Computed values

crystal & space group & case & functional & d_min(Fe–As), q = 0 [Å] & Δr(Fe) from the lattice site, q = 0 [Å] & d_min(Fe–As), q = -1 [Å] & Δr(Fe) from the lattice site, q = -1 [Å] \\
\hline
luzonite Ga3AlAs4 & #215 & Fe_{Al}, an ordered alloy & r2SCAN & 2.42 & 0.00 & 2.42 & 0.00 \\